First-principles data

Within PBEsol, a sheet of GeSe (-1.5% biaxial strain in its plane) is found to have an electron affinity (EA) of 3.42 eV. A two-dimensional structure of stannic oxide (uniaxially strained in-plane by +1%, normal to a shortest lattice vector) was studied in rSCAN, where its electron affinity (EA) equals 5.48 eV. Within LAK, a two-dimensional structure of sodium tetrachlorobismuthate (ε_biax = +4% in plane) is found to have an electron affinity (EA) of 4.65 eV. Within PBE, a two-dimensional structure of ordered Mo0.5W0.5Te2 is found to have an electron affinity (EA) of 3.52 eV. Within PBEsol, a two-dimensional structure of BiSb5Se2Te7 (remark: doubtful) is found to have an electron affinity (EA) of 4.55 eV. Within PBEsol, a two-dimensional structure of Sb2SeTe2 (uniaxial strain εxx = +3%, x ∥ shortest lattice vector) is found to have an electron affinity (EA) of 4.51 eV. Within HSE06, a sheet of InTe is found to have an electron affinity (EA) of 3.78 eV. Within r2SCAN, a two-dimensional structure of arsenic(III) selenide is found to have an electron affinity (EA) of 4.51 eV.